First-principles data

1. Cs2Te3 (space group Cmc2_1): revPBE directionally averaged hole effective mass (harmonic mean) 1.134 mₑ
2. InGa2AlSb4 (space group R3m), (11-20) surface, 11.0 Å film: PBEsol valence band maximum below the vacuum level 4.61 eV
3. elpasolite AgBiBr6Cs2: PBE+D3(BJ) volume per atom 36.7 Å3/atom
4. wurtzite InSb (space group P63mc), (10-10) surface, 16.1 Å film: PBE mean nearest-neighbour distance 2.850 angstrom, extent of the slab's atomic coordinates along the surface normal 14.16 angstrom, minimum atomic pair distance r_min 2.791 angstrom